Simulation summary

According to PBEsol, MoCrSi2 in P2_1 (+0.8% equibiaxial strain in (100)) has a N(E) within ~0.2 eV of E_F of 0.909 states/eV per atom, an E(ε) − E(0) of 2.358 meV/atom and an average in-plane stress (tensile positive) of 3.433 GPa.
According to PBEsol, a sheet of AlFeP2S6 (-1.2% uniaxial strain along a shortest lattice vector) has a net magnetization of 0.30 μB/atom.
According to PBE+D3(BJ), Ru2ClBr5 in Amm2 has a N(E) within ~0.2 eV of E_F of 0.729 states/eV per atom.
At the PBE level, L12 TiPt3 in Pm-3m (remark: doubtful: the k-mesh, or the interpolation on it, may be too coarse) shows a N(E) within ~0.2 eV of E_F of 0.332 states/eV per atom.